{"compound": "AlAuB4", "space_group": "P6/mmm", "method": "DFT-HSE06", "DOS within ~0.2 eV of E_F [states/eV per atom]": 0.094}
{"compound": "Sc2YAlN4", "space_group": "Cmm2", "method": "DFT-PBEsol", "remark": "doubtful: it relaxed to a cell whose proportions differ from the given one's by over 8%", "computed VBM–CBM gap [eV]": 0.30}